Calculated properties

hexagonal Y$_{3}$CuAl$_{5}$ intermetallic (space group P$\bar{6}$2m, hexagonal), (10$\bar{1}$0) slab, slab thickness = 18.1 Å; vdW-DF3-opt1; work function φ 3.47 eV
LaNiO2 (space group P4/mmm), Ag substituting for Ni, 1 in 8; r2SCAN; density of states within about 0.4 eV of the Fermi energy 0.143 states/eV per atom; DOS spin polarization near E$_{F}$ 44.27 %; net spin magnetization integrated over the cell 6.542 μB; highest spin magnetic moment among all atomic sites 1.150 μB
monoclinic In$_{6}$GaN$_{2}$As$_{5}$ (space group Cm, monoclinic), titanium substituting for indium (site 2 of 6), 1-in-18 replacement; HISS; net spin magnetization integrated over the cell 0.901 μB; highest spin magnetic moment among all atomic sites 0.853 μB
tetragonal CaY$_{2}$Au$_{3}$ intermetallic (space group P4/mmm, tetragonal), (110) slab, slab thickness = 10.1 Å; HSE12s+SOC; calculated E$_{gap}$ 0.00 eV
tetragonal copper cadmium germanium selenide, (100) slab, slab thickness = 11.5 Å; r2SCAN; mean nearest-neighbor separation 2.375 angstrom; height difference between the highest and lowest nuclei in the film 11.65 angstrom; closest atom–atom distance 2.251 angstrom
monoclinic Pb$_{4}$SnSSe$_{4}$ (space group C2/m, monoclinic), (010) slab, slab thickness = 6.4 Å; optB88-vdW (remark: doubtful: it includes the strain energy of another functional's geometry); surface energy σ 0.70 J m-2
orthorhombic Al$_{4}$GeSiO$_{10}$ (space group Amm2, orthorhombic), nitrogen substituting for oxygen (site 4 of 6), 1-in-30 replacement; r2SCAN+D3(BJ); net spin magnetization integrated over the cell 1 μB; highest spin magnetic moment among all atomic sites 0.638 μB
MgVI4 (space group R-3m), Sr substituting for Mg, 1 in 4; DD-r2SCANH; calculated largest energy gap near the Fermi level 4.397 eV; calculated energy gap between occupied and unoccupied states 4.397 eV; net spin magnetization integrated over the cell 12 μB; highest spin magnetic moment among all atomic sites 2.716 μB